First-principles data

CaMn(CO3)2 (R-3); r2SCAN + SOC; magnetic anisotropy constant: 0.0029 MJ/m³; magnetic anisotropy energy: 0.0020 meV per magnetic atom
Mn3CoPt12 (P4/mmm); r2SCAN + SOC; magnetic anisotropy constant: 0.46 MJ/m³; magnetic anisotropy energy: 0.17 meV per magnetic atom; magnetic anisotropy field: 1.3 T; magnetic hardness parameter: 0.89; bound on the energy product: 145 kJ/m³
TiCo3Al2 (Cmmm); r2SCAN + SOC; magnetic anisotropy constant: 0.0095 MJ/m³; magnetic anisotropy energy: 0.0014 meV per magnetic atom
Fe5Ge (P-3m1); r2SCAN + SOC; magnetic anisotropy constant: 1.74 MJ/m³; magnetic anisotropy energy: 0.16 meV per magnetic atom; magnetic anisotropy field: 2.1 T; magnetic hardness parameter: 0.71; bound on the energy product: 872 kJ/m³
FeNi6Ag (P4/mmm); r2SCAN + SOC; magnetic anisotropy constant: -0.013 MJ/m³; magnetic anisotropy energy: -0.0010 meV per magnetic atom
NiRuRh4 (Pmmm); r2SCAN + SOC; magnetic anisotropy constant: 0.61 MJ/m³; magnetic anisotropy energy: 0.10 meV per magnetic atom
CrNi2Ru (Pmmn); r2SCAN + SOC; magnetic anisotropy constant: 0.20 MJ/m³; magnetic anisotropy energy: 0.059 meV per magnetic atom
VCrRu (P3m1); r2SCAN + SOC; magnetic anisotropy constant: -0.075 MJ/m³; magnetic anisotropy energy: -0.0093 meV per magnetic atom